DFT results

formula  symmetry  system  theory  total magnetization of the cell [Bohr magnetons]  maximum local spin moment [Bohr magnetons]
KCd2F5  Immm  S substituting for F (3-fold site), 1 in 20  r2SCAN+D4  1  0.606